TiNbAlN (11$\bar{2}$0) (P$\bar{6}$m2, #187), 6.0 Å film
functional: r²SCAN
electronic density of states near the Fermi level (within about 0.2 eV): 0.582 states/eV per atom